Simulation summary

Crystal  Symmetry  Theory  Result
CaPd5  P6/mmm  r2SCAN meta-GGA  unscreened plasma energy of free electrons 4.97 eV; least unscreened plasma energy over polarisations 4.58 eV; lowest plasmon 7.69 eV; plasmonic quality −ε1/ε2 at 633 nm 0.65; sunlight absorbed by an opaque piece 33 %; daylight through a 10 nm film 27 %
Ba2PtInO6  R-3m  r2SCAN meta-GGA  mean Bader charge (Ba) 1.62 e; mean Bader charge (Pt) 1.75 e; mean Bader charge (In) 1.96 e; mean Bader charge (O) -1.16 e
La2MgPt3Ge4  P-4m2, No. 115  r2SCAN meta-GGA  field gradient Vzz (La) 5.38 ×10²¹ V/m²; field gradient's asymmetry (La) 0.20; quadrupole coupling size (La) 26.8 MHz; highest NQR line (La) 5.72 MHz; field gradient Vzz (Mg) -0.68 ×10²¹ V/m²; field gradient's asymmetry (Mg) 0.00
Ca2ScPd4Sn3  P-4m2, No. 115  r2SCAN meta-GGA  reflectance (450 nm) 50 %; reflectance (550 nm) 48 %; reflectance (633 nm) 55 %; reflectance (650 nm) 55 %